Calculated properties

r²SCAN+D3(BJ)-ATM gives tetragonal CsRbGeBr$_4$ (I4mm, no. 107) ((110) in-plane biaxial strain of +2%) a calculated E$_g$^dir of 1.318 eV.

DFT-LDA gives rhombohedral Cd$_2$Sc$_2$O$_5$ (R3m, no. 160) (remark: doubtful: it includes the strain energy of another functional's geometry) an E$_{form}$ of -2.63 eV per atom.

AM05 gives hexagonal SrAlGa$_4$ (P6/mmm, no. 191) (at the lattice parameters of SrMgGa$_4$) a density of states N(E) averaged over approximately E$_F$ ± 0.2 eV of 0.339 states/eV per atom.

r²SCAN gives monoclinic In$_6$Bi$_3$Te$_2$Se (C2/m, no. 12) a volumetric mass density of 7.716 g/cm³, a nearest-neighbor distance averaged over all atoms of 3.024 Å, a lattice constant a of 13.76 Å, a length of lattice vector b of 6.209 Å, a c lattice constant of 8.748 Å and a β (conventional cell) of 108.2 degrees.

GGA-PBEsol predicts that orthorhombic TiAg$_2$ (Cmmm, no. 65) has an E$_{form}$ of 0.12 eV per atom.

GGA-PBEsol predicts that LuCoH6 (R-3m) (+2.25% biaxial strain in the (0001) plane, other dimensions held) (remark: without LO-TO splitting) has an ω$_{max}$(Γ) of 1988 cm⁻¹.

GGA-PBEsol predicts that tetragonal TiIrRhAl$_6$ (P4mm, no. 99) has a density of states N(E) averaged over approximately E$_F$ ± 0.2 eV of 0.557 states/eV per atom.

HISS predicts that monoclinic Zr$_6$ScGa$_2$P$_3$ (C2/m, no. 12) has a mean atomic volume of 20.2 A^3/atom.

r²SCAN gives monoclinic CsBeAs (C2/m, no. 12) a softest optical mode frequency at q = 0 (negative if unstable) of 36.51 cm⁻¹, an average high-frequency dielectric constant of 5.431 and a long-wavelength refractive index n$_∞$ averaged over polarisation directions of 2.330.

mTASK predicts that monoclinic InAlS$_2$ (Cc, no. 9) (at the lattice parameters of InAlSe$_2$) has a calculated E$_g$^dir of 2.937 eV.

r²SCAN gives monoclinic Zr$_6$In$_3$CAs$_2$ (Cm, no. 8) a calculated band-gap energy of 0.00 eV.

r²SCAN predicts that monoclinic RhAlBr$_6$ (C2, no. 5) (remark: doubtful: it includes the strain energy of another functional's geometry) has an E$_{form}$ of -1.06 eV per atom.

GGA-PBEsol predicts that tetragonal SrCa$_2$NP (P4/mmm, no. 123) has an E$_{form}$ of -1.02 eV per atom.

PET-OMat-S (machine-learned potential) predicts that cubic ZrRhAs (F$\bar{4}$3m, no. 216) has a softest optical mode frequency at q = 0 (negative if unstable) of 182.5 cm⁻¹, an average κ$_L$ at room temperature of 19.30 W/m-K and a mean phonon thermal conductivity κ$_{ph}$ at room temperature, excluding phonon-isotope scattering of 19.70 W/m-K.

DFT-LDA predicts that tetragonal ZrNi$_2$As$_2$ (I4/mmm, no. 139) has a density of states N(E) averaged over approximately E$_F$ ± 0.2 eV of 0.547 states/eV per atom.

r²SCAN gives orthorhombic Cd$_2$HgSTe$_2$ (Imm2, no. 44) an E$_{form}$ of -0.46 eV per atom.

r²SCAN predicts that monoclinic HfZrNiS$_4$ (Cm, no. 8) ((001) in-plane biaxial strain of +2%) has an energy relative to the unstrained structure of 7.928 meV/atom and an avg. in-plane stress (+ = tension) of 3.194 GPa.

HSE gives cubic LaNi$_2$ (Fd$\bar{3}$m, no. 227) (at the lattice parameters of LaRh$_2$) (remark: doubtful: the cells may be in different spin or electronic states, so their differences needn't come from the stated change) a density of states N(E) averaged over approximately E$_F$ ± 0.2 eV of 0.599 states/eV per atom.

GGA-PBEsol gives BaNiO3 (P63mc) (+2.4% uniaxial deformation along [1-100]) (remark: doubtful) a static dielectric constant ε$_0$ of 28.0.

r²SCAN gives hexagonal ScLuO$_3$ (P$\bar{6}$m2, no. 187) a static dielectric constant ε$_0$ of 11.8.

SevenNet-0 (machine-learned potential) predicts that Ta2CrMn3 (R-3m) has an E$_{form}$ of -0.26 eV per atom.

EV93 gives hexagonal RbScTe$_2$ (P6$_3$/mmc, no. 194) ((0001) in-plane biaxial strain of +1.6%) an average high-frequency dielectric constant of 7.115 and a long-wavelength refractive index n$_∞$ averaged over polarisation directions of 2.667.

GGA-PBEsol predicts that cubic AuCoP (F$\bar{4}$3m, no. 216) has a second-order elastic constant C$_{12}$ of 128.7 GPa, a second-order elastic constant C$_{44}$ of 25.51 GPa, a maximum local spin moment of 1.051 μB, a Hill-averaged Poisson ratio of 0.403, a longitudinal wave velocity of the polycrystalline aggregate of 4.331 km/s and a transverse elastic wave velocity in the polycrystal of 1.745 km/s.

MN15-L predicts that D03 Mn$_3$Si (-2.4% strain applied along the [001] axis) has a magnetic moment per atom of 2.10 μ_B/atom.